Calculated properties

AuRh2Y5 in Fmmm, orthorhombic, point defect Au_Y^0 (4-fold site), 32-atom supercell
functional: r2SCAN+SOC
D(E) averaged from about 0.4 eV below to about 0.4 eV above EF: 0.771 states/eV per atom

ordered Cd0.8Hg0.2O in C2/m, monoclinic
functional: LDA
D(E) averaged from about 0.4 eV below to about 0.4 eV above EF: 0.337 states/eV per atom

InTi2N in P63/mmc, hexagonal, point defect Se_N, on 1 of 8 sublattice sites
functional: N12
D(E) averaged from about 0.4 eV below to about 0.4 eV above EF: 0.587 states/eV per atom

Ni4Fe in I4/m, tetragonal
functional: PBEsol+SOC
D(E) averaged from about 0.4 eV below to about 0.4 eV above EF: 1.176 states/eV per atom
highest spin magnetic moment among all atomic sites: 2.728 Bohr magnetons
largest single-atom μ_orb (magnitude): 0.053 Bohr magnetons

CoNa2Se2 in Ibam, orthorhombic, point defect Li_Co, on 1 of 6 sublattice sites
functional: LDA
remark: not the ground state
D(E) averaged from about 0.4 eV below to about 0.4 eV above EF: 0.714 states/eV per atom
spin polarisation in the vicinity of the Fermi level: -37.80 %
total spin magnetic moment of the cell: 13.72 Bohr magnetons
highest spin magnetic moment among all atomic sites: 2.043 Bohr magnetons

fluorite-type In2Au, point defect Gd_In, on 1 of 16 sublattice sites
functional: MS0
remark: doubtful
D(E) averaged from about 0.4 eV below to about 0.4 eV above EF: 0.339 states/eV per atom

RhScAs in P31m, trigonal, point defect P_As (next to 6 Rh and 3 Sc), on 1 of 9 sublattice sites
functional: HSE
D(E) averaged from about 0.4 eV below to about 0.4 eV above EF: 0.470 states/eV per atom

NiNbTaSi2 in Cm, monoclinic
functional: BEEF-vdW
D(E) averaged from about 0.4 eV below to about 0.4 eV above EF: 0.331 states/eV per atom
mixing enthalpy with respect to Immm Nb2NiSi2 and Immm Ta2NiSi2: -2.097 meV per atom

Mo3TaS4Se4, point defect N_S (site 2 of 4) in a sheet, on 1 of 12 sublattice sites
functional: vdW-DF-C09
D(E) averaged from about 0.4 eV below to about 0.4 eV above EF: 0.297 states/eV per atom

Ta4AlSi in P4/mcc, neutral B interstitial, 24-atom cell
functional: WC
D(E) averaged from about 0.4 eV below to about 0.4 eV above EF: 0.566 states/eV per atom

luberoite (Pt5Se4)
functional: MS-PBEl
D(E) averaged from about 0.4 eV below to about 0.4 eV above EF: 0.315 states/eV per atom

Ni4Pd2FeMn in Pm, monoclinic
functional: AM05
D(E) averaged from about 0.4 eV below to about 0.4 eV above EF: 0.859 states/eV per atom
spin polarisation in the vicinity of the Fermi level: -23.11 %
highest spin magnetic moment among all atomic sites: 3.522 Bohr magnetons